First-principles data

r2SCAN+rVV10 run on Co4Si5 in No. 11 finished: D(E) averaged from about 0.4 eV below to about 0.4 eV above EF = 0.317 states/eV per atom